Computed values

compound  symmetry  case  functional  result  expt.
PdNi2Tl  P4/mmm, No. 123  -  PBEsol  density of states within about 0.2 eV of the Fermi level 1.101 states/eV per atom; mean Fermi velocity 2.307 10⁵ m/s; spin polarisation near the Fermi level -44.52 %; shear modulus (Hill average) 52.39 GPa; Young's modulus (Hill average) 142.1 GPa; elastic constant C11 219.3 GPa  -
CuAuZnPbSe4  I-4  -  r²SCAN  density of states within about 0.2 eV of the Fermi level 0.348 states/eV per atom  -
MgInF6  Fm-3m, No. 225  -  LDA  density of states within about 0.2 eV of the Fermi level 1.238 states/eV per atom; shear modulus (Hill average) 21.98 GPa; Young's modulus (Hill average) 60.10 GPa; elastic constant C11 180.3 GPa; elastic constant C12 22.86 GPa; elastic constant C44 5.70 GPa  -
Si4GeC3  P-43m  -  optB88-vdW  density of states within about 0.2 eV of the Fermi level 0.104 states/eV per atom  -
inverse Heusler Mn2FeGa  F-43m, No. 216  under biaxial strain of -3% in the (001) plane  HSE06  density of states within about 0.2 eV of the Fermi level 0.415 states/eV per atom; spin polarisation near the Fermi level -41.68 %; largest spin moment on one atom 4.185 μB  -
TaWGeSi3  P4mm, No. 99  under biaxial strain of +0.8% in the (100) plane  r²SCAN  density of states within about 0.2 eV of the Fermi level 0.219 states/eV per atom; energy relative to the unstrained cell 2.087 meV/atom; mean in-plane stress, positive in tension 3.055 GPa  -
MnCo2Ge  Fm-3m  +1.6% uniaxial strain along [111], other dimensions held  rev-vdW-DF2+SOC  density of states within about 0.2 eV of the Fermi level 0.316 states/eV per atom; largest spin moment on one atom 3.017 μB; largest orbital moment on one atom, in size 0.029 μB  unstrained MnCo2Ge (Fm-3m): ordered moment 3.61 μB (for Mn, spin moment, neutron scattering)
MgAgAs  P4/nmm  -  r²SCAN+rVV10  density of states within about 0.2 eV of the Fermi level 0.037 states/eV per atom  -
Y6Al2O  Fm-3m, No. 225  -  HSE06  density of states within about 0.2 eV of the Fermi level 0.726 states/eV per atom  -
CaLaIn4  Imm2, No. 44  under uniaxial strain of -3% in the [100] direction  LDA  density of states within about 0.2 eV of the Fermi level 0.558 states/eV per atom  -
YPt2Sn  Fm-3m, No. 225  -  PBEsol  density of states within about 0.2 eV of the Fermi level 0.494 states/eV per atom; mean Fermi velocity 7.227 10⁵ m/s; Drude plasma energy (mean over directions) 6.025 eV; resistivity times mean free path, ρλ (mean over directions) 10.44 10⁻¹⁶ Ω m²  -
HfTe2  P6_3mc, No. 186  (0001) plane strained biaxially by +2%, remaining dimensions unchanged  MS0  density of states within about 0.2 eV of the Fermi level 0.186 states/eV per atom  -
CoB  Cmcm, No. 63  [010], [100] shear strain component = +2.25%  HSE06  density of states within about 0.2 eV of the Fermi level 0.178 states/eV per atom; mean Fermi velocity 4.635 10⁵ m/s; energy relative to the unstrained cell 2.172 meV/atom; shear stress 4.112 GPa  -
TiPt2Ni  P4/mmm, No. 123  in the ZrPt2Ni lattice  WC  density of states within about 0.2 eV of the Fermi level 0.455 states/eV per atom; mean Fermi velocity 2.160 10⁵ m/s; largest spin moment on one atom 0.000 μB  -
HfZrNi2  Amm2, No. 38  -  r²SCAN  density of states within about 0.2 eV of the Fermi level 0.561 states/eV per atom; mean Fermi velocity 3.547 10⁵ m/s; Drude plasma energy (mean over directions) 3.714 eV; resistivity times mean free path, ρλ (mean over directions) 15.86 10⁻¹⁶ Ω m²  -
Ta4Co3  P6/mmm, No. 191  -  optB86b-vdW  density of states within about 0.2 eV of the Fermi level 0.948 states/eV per atom  -
Sr2Co3O5  Immm, No. 71  -  PBEsol+SOC  density of states within about 0.2 eV of the Fermi level 0.876 states/eV per atom; largest spin moment on one atom 2.211 μB; largest orbital moment on one atom, in size 0.168 μB  -
Sc3AsS2  Immm, No. 71  -  r²SCAN  density of states within about 0.2 eV of the Fermi level 0.446 states/eV per atom  -
CdSnS2  P4/mmm  on the lattice of CdPbS2  LDA  density of states within about 0.2 eV of the Fermi level 0.193 states/eV per atom; mean Fermi velocity 6.520 10⁵ m/s  -
BaPdZn2In  Imm2  at 2 GPa  PBEsol  density of states within about 0.2 eV of the Fermi level 0.542 states/eV per atom  -
Nd2AuZnSi2  P-6m2, No. 187  -  LDA (VWN)  density of states within about 0.2 eV of the Fermi level 4.150 states/eV per atom; spin polarisation near the Fermi level 94.20 %; largest spin moment on one atom 3.302 μB  -
MgGe2  R-3m, No. 166  -  r²SCAN  density of states within about 0.2 eV of the Fermi level 0.235 states/eV per atom; mean Fermi velocity 7.512 10⁵ m/s; Drude plasma energy (mean over directions) 4.357 eV; Drude plasma energy (in the basal plane) 3.720 eV; Drude plasma energy (along c) 5.411 eV; resistivity times mean free path, ρλ (mean over directions) 21.18 10⁻¹⁶ Ω m²  -
W2Si  P-3m1, No. 164  in the W2Al lattice  BEEF-vdW  density of states within about 0.2 eV of the Fermi level 0.723 states/eV per atom; mean Fermi velocity 6.015 10⁵ m/s; Drude plasma energy (mean over directions) 7.238 eV; Drude plasma energy (in the basal plane) 6.782 eV; Drude plasma energy (along c) 8.073 eV; resistivity times mean free path, ρλ (mean over directions) 6.424 10⁻¹⁶ Ω m²  -
MgLa2  Cmcm  +0.5% biaxial strain in the (001) plane  HSE06  density of states within about 0.2 eV of the Fermi level 1.005 states/eV per atom; energy relative to the unstrained cell 0.464 meV/atom; mean in-plane stress, positive in tension 0.328 GPa  -